DFT results

6H-barium ruthenium trioxide (No. 194) was studied in r²SCAN, where its bulk modulus equals 147 GPa.

olivine-type sodium tetrachlorozincate was studied in r2SCAN+rVV10, where its bulk modulus equals 22 GPa.

Within r2SCAN+rVV10, Hf2TiC2 (Fddd) is found to have a bulk modulus of 180 GPa.

Within r²SCAN, Ti3O4F (No. 12) is found to have a bulk modulus of 153 GPa.

Within r²SCAN, Ca7FeRu16O48 (P-31m) is found to have a bulk modulus of 114 GPa.

Within r2SCAN+rVV10, Rb3Tl3Bi2 (Cmcm) is found to have a bulk modulus of 16 GPa.

Within r2SCAN+rVV10, BeAg2SiTe4 (No. 82) is found to have a bulk modulus of 53 GPa.

VCo16Ca3O32 (No. 1) was studied in r2SCAN+U, where its bulk modulus equals 109 GPa.

Within r²SCAN, NbMgN2 (No. 141) is found to have a bulk modulus of 249 GPa.

Within r2SCAN+rVV10, CaSn2F6 (P-1) is found to have a bulk modulus of 28 GPa.

La3Si2O7Cl3 (No. 4) was studied in r²SCAN, where its bulk modulus equals 85 GPa.

Within GGA-PBEsol, Sc3O (P6322) is found to have a bulk modulus of 90 GPa.